monoclinic (P21/c) HfO2 with Lu on 3.12% of the cation sites and Nb on 3.12% of the cation sites, stress-free, one quasi-random Hf30LuNbO64 cell by HSE06 (remark: not checked against measurements) → calculated band gap (counting any defect levels) 4.6 eV
wurtzite gallium mononitride, Va(Ga) center, charge -1, spin 1, about Cs symmetry, nucleus: N with 3 Ga at 1.86 to 1.87 Å, 3.48 Å from the atom with the most spin, mean of 2 alike by HSE06 → principal ¹⁴N hyperfine value (smallest in size) 2.06 MHz, principal ¹⁴N hyperfine value (middle in size) 2.38 MHz, principal ¹⁴N hyperfine value (largest in size) 6.98 MHz, core-polarization part of the isotropic ¹⁴N hyperfine coupling -1.66 MHz
zinc-blende indium monoarsenide, Cl(As) center, growth conditions chosen to minimise the dopant's formation energy, chemical potentials of -2.02 eV (Cl) and -0.72 eV (As) referenced to the elements by r²SCAN+rVV10 with HSE06 band edges + a hydrogenic model with r²SCAN's band mass (remark: not checked against measurements) → formation energy with Fermi level at valence band top (charge +1) 0.43 eV, formation energy with Fermi level at valence band top (charge 0) 0.86 eV
α-quartz silicon(IV) oxide (P3_221, No. 154), Mg(Si)-Sn(Si) complex, spin magnetic moments of 1 and 0 μB in charge states +1 and 0, respectively by HSE06 (remark: it has rearranged away from the named sites; the same atoms are lower as another defect; the carrier changes its orbital on the way; from an extrapolated curve; such barriers missed their lab check, and real ones can be far lower) → classical capture barrier from the configuration-coordinate curves (hole capture at charge 0) 0.00 eV